At the transition-state theory on optB88-vdW//r²SCAN+rVV10 level, the reaction SiH3(NSi2H6) → SiH2(NSi2H6)* + H* at a full inhibitor layer of aniline (bound by aniline → C6H6N* + ½ H2; 5.4 per nm²), less one molecule per cell, on clean copper (111) surface (1.48 nm² cell, gas at 10 Pa) (remark: not checked against measurements; an unconfirmed saddle; assumes that the H is carried off; the top may be a constrained point on the way into the layer; with estimated vibrations) shows a log10 of the net rate per site in s⁻¹ at 150 °C, for this reaction in the absence of competing ones of -7.0, a log10 of the net rate per site in s⁻¹ at 250 °C, for this reaction in the absence of competing ones of -6.1 and a log10 of the net rate per site in s⁻¹ at 350 °C, for this reaction in the absence of competing ones of -5.4.

According to transition-state theory on optB88-vdW//r²SCAN+rVV10, the reaction RuCpEt(CO)2 → Ru(C5H5)Et(CO)* + CO* (RuCpEt(CO)2 = dicarbonyl(cyclopentadienyl)(ethyl)ruthenium) at a full inhibitor layer of butanethiol (bound by BuSH → C4H9S* + ½ H2; 5.6 per nm²) on bare (100) face of TiN (1.78 nm² cell, gas at 10 Pa) (remark: not checked against measurements; a structure isn't fully relaxed; from a constrained structure, not a true saddle; its electronic state is in doubt; other bonds change too; the final products' energy is unknown; the reference layer relaxed to a lower form; with estimated vibrations) has a log10 of the net rate per site in s⁻¹ at 150 °C, for this reaction in the absence of competing ones of -63.6, a log10 of the net rate per site in s⁻¹ at 250 °C, for this reaction in the absence of competing ones of -51.9 and a log10 of the net rate per site in s⁻¹ at 350 °C, for this reaction in the absence of competing ones of -43.8.

According to transition-state theory on r²SCAN+rVV10, the reaction O-H* + Ru(EtCp)2 → O-Ru(EtCp)* + EtCpH (Ru(EtCp)2 = bis(ethylcyclopentadienyl)ruthenium) at a full inhibitor layer of 3-hexyne (bound by hexyne + H* → C6H11*; 2.7 per nm²), less one molecule per cell, on amorphous MoO3 with 4.1 OH per nm² (a model of molybdenum's native oxide) (1.46 nm² cell, gas at 10 Pa) (remark: not checked against measurements; an unconfirmed saddle; one patch of a glass that a learned potential made; the separated products may be too high; with estimated vibrations) has a log10 of the net rate per site in s⁻¹ at 150 °C, for this reaction in the absence of competing ones of -17.3, a log10 of the net rate per site in s⁻¹ at 250 °C, for this reaction in the absence of competing ones of -14.2 and a log10 of the net rate per site in s⁻¹ at 350 °C, for this reaction in the absence of competing ones of -12.1.

According to transition-state theory on optB88-vdW//r²SCAN+rVV10, the reaction ZrCp(NMe2)3 → C11H22N3Zr* + H* (by C-H scission; ZrCp(NMe2)3 = (cyclopentadienyl)tris(dimethylamido)zirconium) at a full inhibitor layer of butanethiol (bound by BuSH → C4H9S* + ½ H2; 6.1 per nm²), less one molecule per cell, on clean tungsten (110) surface (1.48 nm² cell, gas at 10 Pa) (remark: not checked against measurements; from a constrained structure, not a true saddle; the final products' energy is unknown; the reference layer relaxed to a lower form; with estimated vibrations) has a log10 of the net rate per site in s⁻¹ at 150 °C, for this reaction in the absence of competing ones of -57.8, a log10 of the net rate per site in s⁻¹ at 250 °C, for this reaction in the absence of competing ones of -48.2 and a log10 of the net rate per site in s⁻¹ at 350 °C, for this reaction in the absence of competing ones of -41.6.

According to transition-state theory on HSE06-D3(BJ)//r²SCAN+rVV10, the reaction O-H* + Ru(acac)2(CO)2 → O-Ru(acac)(CO)2* + Hacac (Ru(acac)2(CO)2 = bis(acetylacetonato)dicarbonylruthenium) at a full inhibitor layer of bis(dimethylamino)dimethylsilane (bound by SiMe2(NMe2)2 + H* → SiC4H12N* + C2H7N; 2.1 per nm²) on amorphous SiO2 with 4.1 OH per nm² (1.45 nm² cell, gas at 10 Pa) (remark: not checked against measurements; from a constrained structure, not a true saddle; one patch of a glass that a learned potential made; the slab has a lower form; the top may be a constrained point on the way into the layer; with estimated vibrations) has a log10 of the net rate per site in s⁻¹ at 150 °C, for this reaction in the absence of competing ones of -20.5, a log10 of the net rate per site in s⁻¹ at 250 °C, for this reaction in the absence of competing ones of -17.3 and a log10 of the net rate per site in s⁻¹ at 350 °C, for this reaction in the absence of competing ones of -15.2.

At the transition-state theory on ωB97M-V//r²SCAN+rVV10 level, the reaction O-H* + Hf(NMe2)4 → O-Hf(NMe2)3* + HNMe2 (Hf(NMe2)4 = tetrakis(dimethylamido)hafnium) at a full inhibitor layer of phenylphosphonic acid (bound by PhPO3H2 + OH* → PC6H5O3* + H* + H2O; 3.3 per nm²), less one molecule per cell, on amorphous HfO<sub>2</sub> with 6.7 OH/nm² (1.19 nm² cell, gas at 10 Pa) (remark: not checked against measurements; one patch of a glass that a learned potential made; with estimated vibrations) shows a log10 of the net rate per site in s⁻¹ at 150 °C, for this reaction in the absence of competing ones of 2.4, a log10 of the net rate per site in s⁻¹ at 250 °C, for this reaction in the absence of competing ones of 0.9 and a log10 of the net rate per site in s⁻¹ at 350 °C, for this reaction in the absence of competing ones of -0.1.

At the transition-state theory on rev-vdW-DF2//r²SCAN+rVV10 level, the reaction [C2H3O2]* + Ru(acac)2(CO)2 → [C2H3O2]Ru(acac)2(CO)* + CO (Ru(acac)2(CO)2 = bis(acetylacetonato)dicarbonylruthenium) at a full inhibitor layer of acetic acid (bound by AcOH → C2H3O2* + ½ H2; 7.6 per nm²) on bare Ru(0001) (1.57 nm² cell, gas at 10 Pa) (remark: not checked against measurements; a higher saddle may lie on the way; from a constrained structure, not a true saddle; with estimated vibrations) shows a log10 of the net rate per site in s⁻¹ at 150 °C, for this reaction in the absence of competing ones of -31.6, a log10 of the net rate per site in s⁻¹ at 250 °C, for this reaction in the absence of competing ones of -26.3 and a log10 of the net rate per site in s⁻¹ at 350 °C, for this reaction in the absence of competing ones of -22.6.

At the transition-state theory on r²SCAN+rVV10 level, the reaction Ru(tmm)(CO)3 → Ru(tmm)(CO)2* + CO (Ru(tmm)(CO)3 = tricarbonyl(trimethylenemethane)ruthenium) at a full inhibitor layer of octylphosphonic acid (bound by OctPO3H2 + NH2* → PC8H18O3* + NH3; 4.3 per nm²), less one molecule per cell, on amorphous Si<sub>3</sub>N<sub>4</sub> film surface with NH<sub>2</sub> and NH site densities of 4.3 and 4.3 nm⁻², respectively (1.16 nm² cell, gas at 10 Pa) (remark: not checked against measurements; a lower path may exist; a structure isn't fully relaxed; energies may be too low, as the slab itself rearranged; from a constrained structure, not a true saddle; its edge-sharing tetrahedra may be unusually reactive; one patch of a glass that a learned potential made; the final products' energy is unknown; the reference layer relaxed to a lower form; the slab has a lower form; with estimated vibrations) shows a log10 of the net rate per site in s⁻¹ at 150 °C, for this reaction in the absence of competing ones of -74.1, a log10 of the net rate per site in s⁻¹ at 250 °C, for this reaction in the absence of competing ones of -60.0 and a log10 of the net rate per site in s⁻¹ at 350 °C, for this reaction in the absence of competing ones of -50.3.

At the transition-state theory on rev-vdW-DF2//r²SCAN+rVV10 level, the reaction Ru(chd)(cymene·H)* + H2 → RuH(chd)* + cymene·H2 (with further changes of bonds) on amorphous WO3 with 4.1 OH per nm² (a model of tungsten's native oxide), carrying the product of O-H* + Ru(cymene)(chd) → O-Ru(chd)(cymene·H)* (1.46 nm² cell, gas at 10 Pa) (remark: not checked against measurements; a lower path may exist; one patch of a glass that a learned potential made; other bonds change too) shows a log10 of the net rate per site in s⁻¹ at 150 °C, for this reaction in the absence of competing ones of -8.3, a log10 of the net rate per site in s⁻¹ at 250 °C, for this reaction in the absence of competing ones of -5.9, a log10 of the net rate per site in s⁻¹ at 350 °C, for this reaction in the absence of competing ones of -4.3 and a log10 of the net rate per site in s⁻¹ at 450 °C, for this reaction in the absence of competing ones of -3.1.

At the transition-state theory on HSE06-D3(BJ)//r²SCAN+rVV10 level, the reaction [C8H11O2Si]* + Mo(CO)6 → [C8H11O2Si]Mo(CO)5* + CO at a full inhibitor layer of trimethoxy(phenyl)silane (bound by SiPh(OMe)3 + H* → SiC8H11O2* + CH4O; 1.8 per nm²) on amorphous Al<sub>2</sub>O<sub>3</sub> with 7.2 OH/nm² (1.11 nm² cell, gas at 10 Pa) (remark: not checked against measurements; one patch of a glass that a learned potential made; the slab has a lower form; with estimated vibrations) shows a log10 of the net rate per site in s⁻¹ at 150 °C, for this reaction in the absence of competing ones of -9.7, a log10 of the net rate per site in s⁻¹ at 250 °C, for this reaction in the absence of competing ones of -7.8 and a log10 of the net rate per site in s⁻¹ at 350 °C, for this reaction in the absence of competing ones of -6.5.

At the transition-state theory on optB88-vdW//r²SCAN+rVV10 level, the reaction MoCl5 → MoCl4* + Cl* at a full inhibitor layer of aniline (bound by aniline → C6H6N* + ½ H2; 2.4 per nm²), less one molecule per cell, on clean tantalum (110) surface (1.23 nm² cell, gas at 10 Pa) (remark: not checked against measurements; its electronic state is in doubt; the product can fall back, so it assumes a further step that takes 1 s; with estimated vibrations) shows a log10 of the net rate per site in s⁻¹ at 250 °C, for this reaction in the absence of competing ones of -2.0, a log10 of the net rate per site in s⁻¹ at 400 °C, for this reaction in the absence of competing ones of -1.6 and a log10 of the net rate per site in s⁻¹ at 550 °C, for this reaction in the absence of competing ones of -1.3.

At the transition-state theory on optB88-vdW//r²SCAN+rVV10 level, the reaction O-H* + Si(nPr)(OMe)3 → O-Si(nPr)(OMe)2* + MeOH (Si(nPr)(OMe)3 = trimethoxy(propyl)silane) on amorphous TiO<sub>2</sub> with 4.1 OH/nm² (1.46 nm² cell, gas at 10 Pa) (remark: r2SCAN+rVV10 missed its lab check on sticking probabilities; one patch of a glass that a learned potential made; the saddle covers only part of the step; the saddle may be that of another motion) shows a log10 of the net rate per site in s⁻¹ at 150 °C, for this reaction in the absence of competing ones of 4.2, a log10 of the net rate per site in s⁻¹ at 250 °C, for this reaction in the absence of competing ones of 3.6, a log10 of the net rate per site in s⁻¹ at 350 °C, for this reaction in the absence of competing ones of 2.5 and a log10 of the net rate per site in s⁻¹ at 450 °C, for this reaction in the absence of competing ones of 1.7.